{"compound": "crystalline Ta on Al₂O₃, with 2 O/nm² at the interface", "method": "r²SCAN", "remark": "a learned potential made the glass", "separated-electrode WF [eV]": 4.692, "W_sep (unrelaxed) [J/m2]": 2.868}
{"compound": "Pt contact on GaAs(001)", "method": "r²SCAN", "interfacial energy [J/m2]": -0.88}
{"compound": "PdSi contact on Si(110), with interfacial As", "method": "r2SCAN with HSE06 band edges", "remark": "this method failed its lab check", "Ec − EF at the interface [eV]": 0.48, "EF − Ev at the interface [eV]": 0.64}
{"compound": "tetragonal CaMoO₄(112)/hexagonal CdS(112̄0)", "method": "r2SCAN+rVV10 with HSE06 band edges", "valence band step from the substrate to the film [eV]": -2.13, "conduction band step from the substrate to the film [eV]": 0.50}